DD-PBE0 on HSE06 geometries predicts that substitutional yttrium (YSi) in Si-I (charge 0, spin 1/2, about C1 symmetry, nucleus: Si with 4 Si at 2.32 to 2.37 Å, 2.32 Å from the atom with the most spin) (remark: sensitive to the k-mesh; the isotropic part lacks core polarization) has an isotropic hyperfine constant a(²⁹Si) of -36.6 MHz and a ²⁹Si dipolar hyperfine coupling T (A∥ = a_iso + 2T) of -2.45 MHz.
DD-PBE0 on HSE06 geometries predicts that the vacancy–phosphorus complex (VC–PSi) in 4H-SiC (4H polytype, charge +2, spin 1/2, on the quasi-cubic site of C and the quasi-cubic site of Si, about C3v symmetry, nucleus: Si with 4 C at 1.88 to 1.89 Å, 4.43 Å from the atom with the most spin, mean of 3 alike) (remark: the isotropic part lacks core polarization) has an isotropic hyperfine constant a(²⁹Si) of -6.30 MHz and a ²⁹Si dipolar hyperfine coupling T (A∥ = a_iso + 2T) of -0.31 MHz.
PBEsol on HSE06 geometries predicts that a technetium atom occupying a silicon lattice site (TcSi) in alpha-quartz SiO2 (No. 154) (charge +2, spin 1/2, about C2 symmetry, nucleus: Si with 4 O at 1.58 to 1.73 Å, 3.26 Å from the atom with the most spin, mean of 2 alike) (remark: the isotropic part lacks core polarization) has an isotropic hyperfine constant a(²⁹Si) of -12.4 MHz and a ²⁹Si dipolar hyperfine coupling T (A∥ = a_iso + 2T) of -1.56 MHz.
PBEsol on HSE06 geometries predicts that the tantalum interstitial (Ta_{i}) in β-Si3N4 (charge -2, spin 1/2, about C1 symmetry, nucleus: Si with 4 N at 1.73 to 1.76 Å, 3.51 Å from the atom with the most spin) (remark: a lower, rearranged state exists; the isotropic part lacks core polarization) has an isotropic hyperfine constant a(²⁹Si) of -9.43 MHz and a ²⁹Si dipolar hyperfine coupling T (A∥ = a_iso + 2T) of -0.27 MHz.